Computed values

PBE run on 3C-SiC (F-43m, No. 216), (001) biaxial strain, ε = +0.5% finished: calculated direct band gap = 4.528 eV; vs measured: unstrained SiC (cubic, F-43m): smallest direct gap = 6.0 eV (300 K)
HSE06@PBE run on tetragonal CaZrO3 (P4mm, No. 99) finished: calculated direct band gap = 5.635 eV
PBEsol run on Ca3Ga8 (Immm) finished: average volume per atom = 20.8 Å3/atom
SevenNet-l3i5 (machine-learned potential) run on monoclinic AlGa2N3 (Cc, No. 9) finished: average volume per atom = 11.4 Å3/atom